Calculated properties

Q: What does r2SCAN+rVV10 give for the reaction Si3H8(g) → SiH(SiH3)2* + H* (dissociative adsorption) at facing atoms of two dimer rows (bare Si and bare Si) on bare Si(001)-2×1 (2.36 nm² supercell) (remark: a state with two lone dangling bonds may have a lower, spin-polarized form)?
A: The zero-point correction to the reaction energy (from the separated reactants to the product) is 0.04 eV.